First-principles data

r2SCAN+rVV10 gives IrNi5Te12 [C2/m] a mean Bader charge on nickel atoms of 0.07 e, a mean Bader charge on iridium atoms of -0.41 e and a mean Bader charge on tellurium atoms of 0.01 e.